DFT results

At the HSE06 ΔSCF on r²SCAN+rVV10 geometries level, a surface C atom (bonded to 3 H, and to Cl of the adsorbate; 0.5 Å above the adsorbate-free surface's top heavy atom) beside reacted AlCl3 (split into AlCl2 (on O) and CH3Cl (with CH3 from the slab, with no bond to the surface)) on α-cristobalite SiO2(101) with 4.9 OCH3 per nm² (coverage 0.61 per nm²) (remark: its lab check passed, but had no case like this; other products may be lower) shows a core-level C 1s binding energy (from the vacuum level of the adsorbate-free surface, calibrated to one measured line) of 290.47 eV.

According to r²SCAN ΔSCF on r²SCAN+rVV10 geometries, a C atom (bonded to 3 H and Al; C-Al 1.99 Å) of intact adsorbed AlMe3 on amorphous HfO2 with 6.7 F per nm² (coverage 0.84 per nm²) (remark: its lab check passed, but had no case like this; one small patch, and a learned potential made the glass; the surface is metastable, as it has a lower form) has a core-level C 1s binding energy (from the vacuum level of the adsorbate-free surface, calibrated to one measured line) of 288.74 eV.